## wurtzite aluminum nitride
G0W0 from r2SCAN results
computed E_g (G0W0): 6.37 eV
measured: band gap 6.2 eV (wurtzite, 298 K)